Simulation summary

crystal, space group, theory, static dielectric constant, experiment
Al1 O3 Sm1, Pnma, B3LYP, 20, "static permittivity 20 (perovskite, ceramic, at microwave frequency)"
chalcopyrite ZnSnP2, I-42d, r²SCAN+rVV10, 13, "static permittivity 10 (chalcopyrite, 300 K)"
tetragonal scheelite BiVO4, I4_1/a, PBE+U, 84, "BiVO4 (monoclinic scheelite): static permittivity 68 (ceramic, at microwave frequency)"
AgI, F-43m, HSE06+D3, 6, static permittivity 7 (zinc blende)
trigonal LiNbO3, -, r²SCANh, 34, "static permittivity 28 (single crystal, along polar axis)"
Be2(BO3)(OH), Pbca, r²SCAN+D4, 5, -
trirutile NiTa2O6, -, DFT (PBEsol), 31, "static permittivity 25 (ceramic, at microwave frequencies)"
rocksalt LiCl, Fm-3m, revPBE+D3, 10, "static permittivity 12 (NaCl type, infrared reflectivity oscillator fit)"